Simulation summary

Ti<sub>4</sub>In<sub>2</sub>BO (P-3m1) | DFT (PBE) (remark: doubtful: it includes the strain energy of another functional's geometry) | formation energy: -0.8 eV/atom